DFT results

- orthorhombic Al1 C1 Na3 Se1 (No. 46), ε_biax = +1% in the (001) plane: WC average electron effective mass 0.17 mₑ
- hexagonal B2 N1 P1 (No. 187): rev-vdW-DF2 average electron effective mass 0.29 mₑ
- BaSnS2 (R-3m): PBE average electron effective mass 0.29 mₑ
- rhombohedral Na2 Nb1 O6 Ta1 (No. 146): TPSS average electron effective mass 0.62 mₑ
- triclinic Hf1 Mg4 N8 Si2 Sn1 (No. 1), in the Mg4SnGeSi2N8 lattice: PBE average electron effective mass 0.35 mₑ
- hexagonal C2 Hf1 Si1 (No. 186): rVV10 average electron effective mass 0.34 mₑ
- beta-trisilicon tetranitride, ε_biax = +0.75% in the (11-20) plane: PBEsol average electron effective mass 0.50 mₑ [measured: Si3N4 (amorphous): electron mass = 0.5 m_e (film, approximate value)]
- rock-salt baria (No. 225): PBEsol average electron effective mass 0.47 mₑ [measured: BaO (phase not stated): electron mass = 0.86 m_e (500 to 700 K, polaron, Hall mobility)]
- rhombohedral ordered Sc0.6Al0.4N (No. 166), ε_biax = -1.5% in the (0001) plane: PBE average electron effective mass 0.30 mₑ
- orthorhombic Al1 B2 N3 (No. 42): LAK average electron effective mass 0.65 mₑ
- rhombohedral Ga1 In2 O6 Sc1 (No. 146), ε_biax = -2% in the (0001) plane: r2SCAN average electron effective mass 0.30 mₑ
- Y2GaAl3N6 (P3m1): rSCAN average electron effective mass 0.45 mₑ
- BaZnOSe (Pm), +3% biaxial strain in the (001) plane: PBE average electron effective mass 0.38 mₑ
- tetragonal Al1 La2 O6 Sc1 (No. 123): PBE average electron effective mass 0.65 mₑ
- tetragonal O6 Pb2 Sb1 Sc1 (No. 123), ε_biax = +3.6% in the (100) plane: r2SCAN average electron effective mass 0.32 mₑ
- monoclinic ordered In0.75Al0.25N (No. 8), ε_biax = +0.75% in the (001) plane: PBEsol average electron effective mass 0.06 mₑ
- trigonal Mo2 S3 Se5 W2 (No. 156), ε_biax = -0.75% in the (0001) plane: PBE+D3(BJ) average electron effective mass 0.52 mₑ
- orthorhombic aluminum orthotantalate (No. 36), 5 GPa: PBE (remark: doubtful) average electron effective mass 2.18 mₑ
- monoclinic C2 Cs1 Lu1 O6 (No. 15), uniaxial [100] strain of -1%: r²SCAN+D4 average electron effective mass 1.05 mₑ
- HfSi2GeO8 (Cm): AM05 average electron effective mass 0.55 mₑ
- Al2O3 (Pna21), -2% biaxial strain in the (001) plane: r2SCAN average electron effective mass 0.40 mₑ
- GeSiO4 (P321), at 3 GPa: BLYP average electron effective mass 0.57 mₑ
- rhombohedral ordered Ge1.5Si1.5N4 (No. 166): rSCAN average electron effective mass 0.36 mₑ
- Sn2ZrTiO4S2 (I4mm): r2SCAN (remark: doubtful) average electron effective mass 1.20 mₑ